- Ru(0001), with a quarter layer of O in hcp hollows (2×2), C atom (bonded to H, 2 C and Ru; one of 5 alike) of intact adsorbed RuCpEt(CO)2, coverage 0.99 per nm²: RPBE ΔSCF on r2SCAN+rVV10 geometries (remark: not checked against measurements; at best metastable, as a reacted form is lower) core-level C 1s binding-energy shift (relative to C bonded to H, 2 C and Ru in gaseous RuCpEt(CO)2, after adding the adsorbate-free surface's work function) -0.82 eV